First-principles data

Q: What does rev-vdW-DF2 give for CHCNH2 adsorbed on the Al/Cu-terminated (101) surface of θ-CuAl2?
A: The zero-point energy change on adsorption is 0.09 eV, the net Bader charge on the adsorbate is -1.32 e, the work function change on adsorption (one adsorbate per 1.41 nm²) is -0.43 eV and the highest harmonic wavenumber of the adsorbate is 3528 cm-1.

Task: estimate the rev-vdW-DF2 result for atomic Cl adsorbed on Al-terminated D023-ZrAl3(110).
Answer: zero-point energy change on adsorption 0.03 eV, net Bader charge on the adsorbate -0.88 e, work function change on adsorption (one adsorbate per 1.47 nm²) 0.09 eV and highest harmonic wavenumber of the adsorbate 225 cm-1

Task: estimate the rev-vdW-DF2 result for ring-closed CH2CH2CH2CH2CH2 adsorbed on the aluminum-terminated (10-11) face of Ni2Al3.
Answer: zero-point energy change on adsorption -0.01 eV, net Bader charge on the adsorbate -0.10 e, work function change on adsorption (one adsorbate per 1.21 nm²) -0.23 eV and highest harmonic wavenumber of the adsorbate 2995 cm-1

Q: What does rev-vdW-DF2 give for Rh(C2H4)2Cp adsorbed on Rh(100) (remark: an adsorbate's ring lies on the surface, and has nearly left its metal; some starts fell apart, so it may be short-lived)?
A: The zero-point energy change on adsorption is -0.18 eV, the net Bader charge on the adsorbate is -0.30 e, the work function change on adsorption (one adsorbate per 1.82 nm²) is -0.84 eV and the highest harmonic wavenumber of the adsorbate is 3100 cm-1.

Q: What does rev-vdW-DF2 give for Al(iPr-amd)(CH3)2 adsorbed on Al/Cu-terminated η2-CuAl(001) (axes b < c < a) (iPr-amd: N,N'-diisopropylacetamidinate)?
A: The zero-point energy change on adsorption is 0.01 eV, the net Bader charge on the adsorbate is -1.67 e, the work function change on adsorption (one adsorbate per 1.48 nm²) is -0.28 eV and the highest harmonic wavenumber of the adsorbate is 3066 cm-1.